compound  space group  theory  atomic volume [Å3/atom]
PbFe2SnO6  R3  PBEsol  11.8